crystal	symmetry	system	method	result
CdBaO<sub>2</sub>	R-3m, no. 166	-	r²SCANh	ΔE<sub>f</sub> -1.91 eV/atom
Na3CoO4	P-1, #2	ion: Na, by: vacancy	the learned potential PET-OMat (on structures that it relaxed and DFT didn't)	sodium vacancy migration energy E<sub>m</sub> (machine-learning interatomic potential) 0.59 eV; ML-potential V_Na diffusion barrier E<sub>mig</sub> for transport in all three directions 0.94 eV
Mn<sub>3</sub>Li<sub>2</sub>O<sub>7</sub>	C2/m, no. 12	-	r²SCAN+U	atomic volume 9.8 Å³ per atom
Fe<sub>4</sub>MgAs<sub>2</sub>	P4<sub>2</sub>/mnm, no. 136	-	DFT-r2SCAN	ΔE<sub>f</sub> -0.08 eV/atom
NbCuS<sub>3</sub>	C2/m, no. 12	-	r²SCAN+rVV10	total magnetic moment per atom 0.00 μB/atom
Li3Ni4IrGa2	R-3m	-	DFT-r2SCAN	ΔE<sub>f</sub> -0.24 eV/atom
Cr<sub>2</sub>Li<sub>3</sub>O<sub>5</sub>	P1, no. 1	-	r²SCAN+U	crystallographic density D<sub>x</sub> 4.04 g cm⁻³
AuYO<sub>2</sub>	R-3m, no. 166	-	DFT-HSE06	atomic volume 16.5 Å³ per atom